| compound | symmetry | case | theory | lowest optical-branch frequency at the BZ center (negative for an imaginary mode) [cm^-1] |
|---|---|---|---|---|
| Ba2O6PbTi | Fm-3m, No. 225 | +3% biaxial strain in the (001) plane, other dimensions held | DFT (PBEsol) | -52.95 |
| C8H4Cl2N2 | C2/c, No. 15 | at 2 GPa | rVV10 | 49.89 |
| Mo15Se19Sn2 | R-3c, No. 167 | -3% biaxial strain in the (0001) plane | DFT (PBEsol) | 30.33 |
| BeHg5Te6 | P3m1, No. 156 | - | PET-OMat-S (machine-learned potential) | 15.87 |